r²SCAN run on Zr6C2O [Pnnm] finished: nearest neighbours (Zr–O) = 2.26 Å, nearest neighbours (Zr–C) = 2.28 Å
r²SCAN run on MgScGe2 [P4/mmm] (remark: metallic, and in good metals electrons carry most of the heat) finished: bulk over shear modulus = 3.14, longitudinal sound speed = 4.76 km/s, transverse sound speed = 2.25 km/s, mean sound speed = 2.53 km/s, Debye temperature = 285 K, minimum lattice thermal conductivity = 0.74 W/(m K)